Computed values

Ba₂LaTaO₆ [R3̄], uniaxially strained by +1.5% along [11̄00], zero transverse strain | r2SCAN meta-GGA (remark: doubtful) | hole mass (harmonic mean over directions): 1.859 m_e
WAlO₄ [C2/m], +2% isotropic strain within the (100) plane | r2SCAN-L (remark: doubtful) | hole mass (harmonic mean over directions): 6.256 m_e
NaYIn₂I₆ [R3] | WC | hole mass (harmonic mean over directions): 1.375 m_e
oxammite (C₂H₁₀N₂O₅), at 4 GPa | HSE06+D3(BJ) (remark: doubtful) | hole mass (harmonic mean over directions): 4.148 m_e
LuTaSe₄ [P2/c], shear strain of +1.8% between the [001] and [010] directions | DFT (PBEsol) | hole mass (harmonic mean over directions): 0.278 m_e | energy relative to the unstrained cell: 0.434 meV/atom | shear stress: 0.354 GPa
Ba2Ag2Te2Se [C2/m] | r2SCAN meta-GGA | hole mass (harmonic mean over directions): 0.415 m_e
C7H8Cl2O4 [C2] | HSE06+D3 (remark: doubtful) | hole mass (harmonic mean over directions): 8.155 m_e
C14H6Mn2O6 [P-1], at 6 GPa | LDA+U (remark: doubtful) | hole mass (harmonic mean over directions): 7.772 m_e
Sc₂CoAlO₆ [R3] | r2SCAN meta-GGA | hole mass (harmonic mean over directions): 3.608 m_e
C7H6N2 [P21] | r2SCAN+D3(BJ) (remark: doubtful) | hole mass (harmonic mean over directions): 6.944 m_e
ordered Si₀.₅Sn₀.₅ [F4̄3m] | DFT-LDA | hole mass (harmonic mean over directions): 0.061 m_e
CsLaTi₂O₆ [P4/mmm] | rSCAN (remark: doubtful) | hole mass (harmonic mean over directions): 1.704 m_e
ordered Al₀.₈Ga₀.₂P [I4̄], constrained to the Al₄GaAs₅ lattice | DFT (PBEsol) | hole mass (harmonic mean over directions): 0.276 m_e | shear modulus (Hill average): 43.83 GPa | Young's modulus (Hill average): 102.1 GPa | elastic constant C11: 102.0 GPa | elastic constant C12: 21.63 GPa
C₈H₁₈N₄O₆ [P2₁/c] | r2SCAN+rVV10 | hole mass (harmonic mean over directions): 6.102 m_e
CCl₂F₃I [Cmce] | r2SCAN+D3(BJ) | hole mass (harmonic mean over directions): 1.383 m_e
HfSn₂SSe₅ [P3m1] | vdW-DF | hole mass (harmonic mean over directions): 0.557 m_e
ordered ZnSn₀.₅Ge₀.₅N₂ [Pmn2₁] | r2SCAN meta-GGA | hole mass (harmonic mean over directions): 0.371 m_e
Nb₂Co₂GaAs [I4̄2d], constrained to the Nb₂Co₂GaSb lattice | r2SCAN meta-GGA | hole mass (harmonic mean over directions): 0.475 m_e
MgHg₂Be₂Se₅ [I4̄m2] | r2SCAN meta-GGA | hole mass (harmonic mean over directions): 0.317 m_e
ilmenite-type ZnTiO₃ [R3̄], uniaxially strained by -0.5% along [0001] | r2SCAN meta-GGA | hole mass (harmonic mean over directions): 1.444 m_e | energy relative to the unstrained cell: 0.213 meV/atom | uniaxial stress, positive in tension: -1.197 GPa
alpha-V2O5 [Pmmn] | r2SCAN meta-GGA | hole mass (harmonic mean over directions): 2.478 m_e
Cd3Be5Te8 [R3m] | DFT (PBEsol) | hole mass (harmonic mean over directions): 0.357 m_e
tetragonal urea (CH₄N₂O), at 1 GPa | rVV10 | hole mass (harmonic mean over directions): 4.595 m_e
BSc₃N₄ [Imm2] | DFT-LDA | hole mass (harmonic mean over directions): 0.630 m_e
Ba₂GaAgO₄ [P4/mmm] | r2SCAN meta-GGA (remark: doubtful) | hole mass (harmonic mean over directions): 1.306 m_e
InSc3O6 [Cm] | DFT (PBEsol) | hole mass (harmonic mean over directions): 2.728 m_e
hexagonal perovskite BaNiO₃, -1% isotropic strain within the (0001) plane | HSE06 hybrid DFT (remark: doubtful) | hole mass (harmonic mean over directions): 3.523 m_e
ordered Hf₀.₇₅Zr₀.₂₅O₂ [Cmmm] | r2SCAN meta-GGA (remark: doubtful) | hole mass (harmonic mean over directions): 0.771 m_e
PbBi₂S₄ [R3̄m] | rev-vdW-DF2 | hole mass (harmonic mean over directions): 0.439 m_e | shear modulus (Hill average): 23.76 GPa | Young's modulus (Hill average): 58.96 GPa | elastic constant C11: 90.46 GPa | elastic constant C12: 25.78 GPa
baddeleyite-type TiO₂ | r2SCAN meta-GGA (remark: doubtful) | hole mass (harmonic mean over directions): 2.210 m_e [experiment: TiO2 (anatase, I41/amd): hole mass 0.8 m_e]
C₁₀H₃₄N₄Li₂O₂₂P₄ [P1̄] | DFT (PBEsol) (remark: doubtful) | hole mass (harmonic mean over directions): 6.192 m_e
MgHgGe2As4 [I-4] | r2SCAN meta-GGA | hole mass (harmonic mean over directions): 0.078 m_e | shear modulus (Hill average): 30.32 GPa | Young's modulus (Hill average): 78.08 GPa | elastic constant C11: 91.24 GPa | elastic constant C12: 47.44 GPa